When Cs<sub>5</sub>Na<sub>13</sub>(BO<sub>3</sub>)<sub>6</sub> in P1 is calculated with r²SCAN, the E<sub>f</sub> is -2.1 eV per atom.
We ran derived from HSE06, and from the study of a defect (r2SCAN+rVV10, against HSE06's band edges, with one trapped carrier's self-interaction removed) on the point defect Li<sub>Zn</sub> in CdZn<sub>2</sub>O<sub>3</sub> in Cmc2<sub>1</sub> and found that its impurity acceptor level depth, measured from the closest band edge is 0.18 eV.
When chalcopyrite BeSiAs<sub>2</sub> is calculated with HSE, the cell volume per atom is 19 Å3/atom.
We ran r²SCAN on BaTa<sub>5</sub>Ru<sub>4</sub> in P4/nmm (remark: the magnetic order is undecided) and found that its magnetic moment is 0.0 Bohr magnetons per atom.
When ReAu<sub>5</sub>Bi<sub>6</sub>Sb<sub>6</sub> in P-3 is calculated with r²SCAN, the bulk elastic modulus is 76 GPa.
When DyAlO<sub>3</sub> in Pnma is calculated with r²SCAN, the weighted surface energy of the Wulff shape is 1.75 J/m2, the largest {hkl} Wulff area fraction is 52 %, the flatness of the Wulff polyhedron is 1.02, the elongation of the Wulff shape is 1.07, the sphericity Ψ of the equilibrium particle shape is 0.94 and the formation energy at a particle size of 5 nm is -3.529 eV per atom.
When cubic BaFeO<sub>3</sub> (ion: H, by: interstitial, directions: 3) is calculated with r2SCAN+U (on a learned potential's structures, which DFT didn't relax again where its forces were small, with any size correction from that potential's own relaxations), the 3D percolation barrier for interstitial H migration is 0.29 eV.
We ran r²SCAN on BiAl40N39 in Cm and found that its bulk elastic modulus is 200 GPa.
When MgSi<sub>4</sub>As<sub>18</sub> in Pbam is calculated with r2SCAN+rVV10, the E<sub>f</sub> is 0.0 eV per atom.
We ran r²SCAN on the Mg<sub>2</sub>Ni<sub>3</sub>Cu (01-15) surface in R-3m (no spin) and found that its work function Φ is 4.2 eV.
When Pt<sub>4</sub>GaAlGe<sub>2</sub> in Pm is calculated with r²SCAN, the cell volume per atom is 16 Å3/atom.
When LiCu2Cd4Ga3S10 in C2 is calculated with r²SCAN, the mass density is 4.31 g/cm³, the energy above the convex hull of competing phases is 52 meV per atom and the E<sub>coh</sub> is 3.37 eV per atom.
When the GdGa<sub>18</sub>B<sub>5</sub>N<sub>24</sub> (23-2) surface in P1 is calculated with r²SCAN, the γ<sub>surf</sub> is 1.6 J/m2.
We ran r2SCAN+rVV10 on KLaTe<sub>2</sub> in R-3m and found that its weighted surface energy of the Wulff shape is 0.40 J/m2, its largest {hkl} Wulff area fraction is 84 %, its flatness of the Wulff polyhedron is 1.09, its elongation of the Wulff shape is 1, its sphericity Ψ of the equilibrium particle shape is 0.84 and its formation energy at a particle size of 5 nm is -1.607 eV per atom.
When Ti<sub>4</sub>Hg<sub>4</sub>C<sub>3</sub> in P-3m1 is calculated with r²SCAN, the cell volume per atom is 15 Å3/atom.
When BaLaY<sub>4</sub>O<sub>8</sub> in Pmn2<sub>1</sub> is calculated with r²SCAN, the cell volume per atom is 15 Å3/atom.
When WIr<sub>4</sub>Tl in I4/mmm is calculated with r²SCAN, the mass density is 18.27 g/cm³, the E<sub>coh</sub> is 6.49 eV per atom and the density of states at the Fermi energy is 0.497 per eV per atom.
When the β-MoGe<sub>2</sub> (001) surface is calculated with r2SCAN+rVV10, the work function Φ is 4.5 eV.
We ran r²SCAN on Ga<sub>3</sub>O<sub>4</sub> in P6<sub>3</sub>mc and found that its bulk elastic modulus is 135 GPa.
When Cs<sub>16</sub>Li<sub>16</sub>Co<sub>7</sub>O<sub>28</sub>(CO<sub>4</sub>) in P1 is calculated with r2SCAN+U (remark: the magnetic order is undecided), the maximum on-site magnetic moment is 2.96 μB, the spontaneous magnetization is 0.05 T and the magnetic energy difference ΔE = E<sub>other</sub> − E<sub>FM</sub> (lowest-energy other order) is -5 meV per magnetic atom.
We ran derived from HSE06, and from the study of self-trapping (r2SCAN, with the carrier's self-interaction removed), with any spin-orbit correction on LiCuP<sub>2</sub>O<sub>6</sub> in C2/c and found that its calculated band gap (including any spin-orbit correction) minus the self-trapped hole level depth is 1.69 eV.
We ran r²SCAN on Mg<sub>2</sub>ScAlO<sub>5</sub> in Cmcm and found that its E<sub>f</sub> is -3.3 eV per atom.
When tetragonal BaTiO<sub>3</sub> in P4mm is calculated with HSE, the calculated smallest direct gap is 3.89 eV, the calculated E<sub>g</sub> (with SOC) is 3.37 eV, the mass density is 6.00 g/cm³ and the energy above the convex hull of competing phases is -26 meV per atom. When it is measured, the smallest direct gap is 3.13 eV (tetragonal, single crystal, 298 K, from k^2 extrapolation, optical absorption edge), the band gap is 3.3 eV (tetragonal) and the density is 6 g/cm³ (300 K).
When Ag2CdSiS4 in I-42m is calculated with r²SCAN, the mass density is 4.51 g/cm³, the energy above the convex hull of competing phases is 14 meV per atom and the E<sub>coh</sub> is 3.47 eV per atom.